quartz (silica) (space group P3$_{2}$21), $\mathrm{K_{i}}$, in its lowest form at each charge / HSE (remark: a doubtful state; depends on the cell's size; not checked against measurements) / lowest eigenvalue of the elastic dipole tensor in charge state -1, with the Fermi level at the VBM (positive for lattice expansion) 6.7 eV / middle eigenvalue of the elastic dipole tensor, charge state -1, E$_{F}$ at the valence band maximum (positive for lattice expansion) 7.9 eV / P$_{max}$(q = -1, E$_{F}$ = E$_{VBM}$), largest eigenvalue of the elastic dipole tensor (positive = expansion) 19.1 eV
wurtzite gallium nitride (space group P6$_{3}$mc), $\mathrm{F_{i}}$–$\mathrm{H_{i}}$ complex, in its lowest form at each charge / DD-r²SCAN (remark: not checked against measurements) / lowest principal elastic dipole moment at charge 0 (positive sign: defect expands the lattice) 11.1 eV / middle principal value of the elastic dipole tensor P$_{ij}$ at q = 0 (positive = expands the crystal) 12.0 eV / largest principal value of the elastic dipole tensor in charge state 0 (positive for lattice expansion) 24.9 eV
InGaZnO4 (space group P2/m), interstitial Ga, with its cations ordered, in its lowest form at each charge / HSE (remark: the same atoms are lower as another defect; not checked against measurements) / lowest eigenvalue of the elastic dipole tensor in charge state +1, with the Fermi level at the VBM (positive for lattice expansion) 17.4 eV / middle eigenvalue of the elastic dipole tensor, charge state +1, E$_{F}$ at the valence band maximum (positive for lattice expansion) 19.1 eV / P$_{max}$(q = +1, E$_{F}$ = E$_{VBM}$), largest eigenvalue of the elastic dipole tensor (positive = expansion) 36.2 eV
cubic Y2O3 (space group Ia-3), vacancy of Y, in its lowest form at each charge / HSE (remark: the supercell may bias an open shell's anisotropy; not checked against measurements) / lowest principal elastic dipole moment at charge 0 (positive sign: defect expands the lattice) -3.2 eV / middle principal value of the elastic dipole tensor P$_{ij}$ at q = 0 (positive = expands the crystal) 7.6 eV / largest principal value of the elastic dipole tensor in charge state 0 (positive for lattice expansion) 9.8 eV